compound; symmetry; case; method; result
ordered CuAl0.5Ga0.5S2; I-4; -3% equibiaxial strain in (001), other strain components zero; PBE; "mean nearest-neighbour distance 2.257 angstrom; shortest Ga–neighbor distance in the first coordination shell 2.280 angstrom; longest Ga–neighbour distance in the first coordination sphere 2.280 angstrom"
ordered Mg0.5Zn0.5GeO2; Pm; using the MgCdGe2O4 cell parameters; PBE; "mean nearest-neighbour distance 1.955 angstrom; mean distance between the zinc site and the 4 closest atoms 2.062 angstrom"
NbO2; -; sheet; PBEsol; "mean nearest-neighbour distance 2.060 angstrom; vertical distance between the top and bottom atoms 2.336 angstrom; lattice parameter a 2.939 angstrom; mean distance between the oxygen site and the 3 closest atoms 2.060 angstrom"
HfNbCN; R3m; uniaxially strained by -1.5% along [0001], zero transverse strain; PBE; "mean nearest-neighbour distance 2.236 angstrom; shortest N–neighbor distance in the first coordination shell 2.266 angstrom; longest N–neighbour distance in the first coordination sphere 2.275 angstrom"
ordered Zr0.5Ti0.5O2; Cmmm; +1% equibiaxial strain in (001), other strain components zero; PBEsol; "mean nearest-neighbour distance 2.001 angstrom; shortest Ti–neighbor distance in the first coordination shell 1.979 angstrom; longest Ti–neighbour distance in the first coordination sphere 1.999 angstrom"
W2MoO9; Cmmm; +1.6% biaxial strain in the (100) plane, other dimensions held; PBE; "mean nearest-neighbour distance 1.931 angstrom; shortest W–neighbor distance in the first coordination shell 1.920 angstrom; longest W–neighbour distance in the first coordination sphere 1.945 angstrom"
aluminum niobium oxide AlNbO4; I-4m2; using the ScNbO4 cell parameters; r2SCAN; "mean nearest-neighbour distance 2.030 angstrom; mean distance between the aluminum site and the 6 closest atoms 2.034 angstrom"
HfNb2CN2; P-3m1; on the lattice of TiNb2CN2; PBE; "mean nearest-neighbour distance 2.176 angstrom; mean distance between the hafnium site and the 6 closest atoms 2.188 angstrom"
titanium niobium oxide TiNbO4; Cmmm; applied [001]–[010] shear of +1.12%; PBEsol; "mean nearest-neighbour distance 1.982 angstrom; shortest Ti–neighbor distance in the first coordination shell 1.970 angstrom; longest Ti–neighbour distance in the first coordination sphere 1.988 angstrom"
GeSSe; -; atomically thin sheet; LDA; "mean nearest-neighbour distance 2.424 angstrom; vertical distance between the top and bottom atoms 3.028 angstrom; lattice parameter a 3.462 angstrom; unit cell dimension b 5.958 angstrom; mean distance between the germanium site and the 6 closest atoms 2.461 angstrom"
indium gallium aluminum nitride In3Ga2AlN6; Cm; applied [001]–[010] shear of +3.6%; PBE; "mean nearest-neighbour distance 2.011 angstrom; shortest Al–neighbor distance in the first coordination shell 1.920 angstrom; longest Al–neighbour distance in the first coordination sphere 1.990 angstrom"
Ag3BO3; R32; +2.4% uniaxial strain along [0001], other dimensions held; r2SCAN; "mean nearest-neighbour distance 1.721 angstrom; shortest B–neighbor distance in the first coordination shell 1.377 angstrom; longest B–neighbour distance in the first coordination sphere 1.377 angstrom"
TaNbO4; P-421m; +1.5% shear strain between [001] and [100]; PBE; "mean nearest-neighbour distance 2.027 angstrom; shortest Ta–neighbor distance in the first coordination shell 2.025 angstrom; longest Ta–neighbour distance in the first coordination sphere 2.073 angstrom"
silver aluminum telluride AgAlTe2; I-42d; +1.6% equibiaxial strain in (001), other strain components zero; PBE; "mean nearest-neighbour distance 2.725 angstrom; shortest Te–neighbor distance in the first coordination shell 2.684 angstrom; longest Te–neighbour distance in the first coordination sphere 2.850 angstrom"
niobium phosphide NbP; Pnma; using the WP cell parameters; PBEsol; "mean nearest-neighbour distance 2.426 angstrom; mean distance between the niobium site and the 6 closest atoms 2.490 angstrom"
indium telluride InTe; P-6m2; +1.5% equibiaxial strain in (0001), other strain components zero; PBE+D3(BJ); "mean nearest-neighbour distance 2.830 angstrom; shortest Te–neighbor distance in the first coordination shell 2.868 angstrom; longest Te–neighbour distance in the first coordination sphere 2.870 angstrom"